AgAuCd2 [Fm-3m] by r2SCAN meta-GGA (remark: metallic, and in good metals electrons carry most of the heat) → B/G ratio 5.55, longitudinal sound velocity vL 3.23 km/s, transverse acoustic velocity 1.23 km/s, mean sound velocity vm 1.40 km/s, Debye temperature 157 K, κph,min 0.45 W/(m K)
AsMgPd [P4/nmm] by r2SCAN meta-GGA → reflectance trough wavelength 580 nm, reflectance at the local minimum of the reflection spectrum 17 %
Ca2Ge2Sb [P4/mbm] by r²SCAN+rVV10 → N(EF) with SOC 0.22 per eV per atom
Cu2GeNi [I4/mmm] by r2SCAN meta-GGA → unsigned quadrupole coupling constant (QCC) of Ni 27.1 MHz, highest-frequency Ni NQR line 13.6 MHz, principal component of the electric field gradient at the germanium site 5.31 ×10²¹ V/m², Ge quadrupolar asymmetry parameter ηQ 0.00, unsigned quadrupole coupling constant (QCC) of Ge 25.1 MHz, highest-frequency Ge NQR line 4.19 MHz